Computed values

HfZrC2 in R-3m, Ge substituting for C, 1 in 32; r2SCAN+rVV10; substitution energy 3.1 eV
Hf2ZrTiSi8 in Pm, As substituting for Si (site 6 of 8), 1 in 16; LDA; substitution energy 0.4 eV